DFT results

Within HSE, the $\mathrm{Va_{Zr}}$–$\mathrm{Va_{O}}$ center in ordered Hf$_{0.5}$Zr$_{0.5}$O$_2$ in Pc (on the O site with 2 Hf + 2 Zr neighbours at a mean 2.19 Å, net spin 0 μB at charge +2 and 1 μB at charge +1, in a metastable form at charge +1) (remark: a lower electronic state was found; one vibration describes it poorly; from an extrapolated curve; such values missed their lab check) is found to have a Huang–Rhys factor in charge state +1, starting from the geometry of charge state +2 of 140.